* orthorhombic Hf2CuNi (Amm2): LDA volume 15.6 Å³/atom
* rhombohedral In5As2Sb3 (R3m): BEEF-vdW volume 34.5 Å³/atom
* hexagonal WVC2 (P-6): PET-OMat-S (machine-learned potential) volume 10.7 Å³/atom
* Pt3Al (Pm-3m): LDA volume 14.2 Å³/atom
* LaY4Si2O12 (C2/m): r²SCAN volume 12.6 Å³/atom
* monoclinic In3AlAs4 (Pm): r2SCAN+SOC volume 26.9 Å³/atom
* tetragonal AlB3N4 (P-4m2): r²SCAN volume 6.9 Å³/atom
* monoclinic Nb4AsP3 (C2): HSE06 volume 16.0 Å³/atom